DFT results

Formula & System & Method & Remark & log10 of the rate constant for desorption in s⁻¹ at 200 °C & log10 of the rate constant for desorption in s⁻¹ at 300 °C & log10 of the rate constant for desorption in s⁻¹ at 400 °C \\
\hline
NHNH/Ir(111) & - & detailed balance with unit sticking on rev-vdW-DF2 & this method missed its lab check on binding energies & -4.8 & -1.0 & 1.7 \\
HF adsorbed on Mo(110) & - & detailed balance with unit sticking on rev-vdW-DF2 & this method missed its lab check on binding energies & 10.9 & 11.4 & 11.7 \\
N(CH$_3$)$_3$/Rh(111) & - & detailed balance with unit sticking on r2SCAN+rVV10//rev-vdW-DF2 & the same calculation in rev-vdW-DF2 missed its lab check on binding energies; the slab's lower magnetic state isn't used & 0.7 & 3.5 & 5.4 \\
CoCp(CO)2 adsorbed on Co/Si-terminated CoSi(100) & - & detailed balance with unit sticking on RPBE//rev-vdW-DF2 & the same calculation in rev-vdW-DF2 missed its lab check on binding energies & 10.5 & 11.8 & 12.7 \\
CH$_3$NH$_2$ adsorbate on the Hf/N-terminated HfN(100) facet & - & detailed balance with unit sticking on rev-vdW-DF2 & this method missed its lab check on binding energies; the program warned about an electronic state & 4.4 & 6.4 & 7.8 \\
AlCl adsorbate on the Al/Ni-terminated NiAl(110) facet & - & detailed balance with unit sticking on optB88-vdW//rev-vdW-DF2 & the same calculation in rev-vdW-DF2 missed its lab check on binding energies & -7.5 & -3.5 & -0.7 \\
HCl adsorbed on Co(0001) & - & detailed balance with unit sticking on r2SCAN+rVV10//rev-vdW-DF2 & the same calculation in rev-vdW-DF2 missed its lab check on binding energies & 10.9 & 11.3 & 11.5 \\
cyclo[CH2CH2CH2CH2CH2] adsorbed on Si-terminated C49-TiSi2(021) (axes a < c < b) & - & detailed balance with unit sticking on optB88-vdW//rev-vdW-DF2 & the same calculation in rev-vdW-DF2 missed its lab check on binding energies & 11.0 & 11.7 & 12.2 \\
C$_2$H$_4$ on the silicon-terminated IrSi(011) surface, Miller index referred to axes b < a < c & - & detailed balance with unit sticking on optB88-vdW//rev-vdW-DF2 & the same calculation in rev-vdW-DF2 missed its lab check on binding energies & 6.2 & 8.1 & 9.4 \\
Hacac adsorbed on Ru(10-11) & Hacac: acetylacetone (enol) & detailed balance with unit sticking on r2SCAN+rVV10//rev-vdW-DF2 & the same calculation in rev-vdW-DF2 missed its lab check on binding energies & -7.3 & -2.6 & 0.7 \\
AlF3 adsorbed on Al/Ir-terminated IrAl(110) & - & detailed balance with unit sticking on rev-vdW-DF2 & this method missed its lab check on binding energies & -5.6 & -1.7 & 1.0 \\
CH$_3$F on Si-terminated tetragonal MoSi$_2$(112) & - & detailed balance with unit sticking on rev-vdW-DF2 & this method missed its lab check on binding energies & 12.2 & 12.4 & 12.5 \\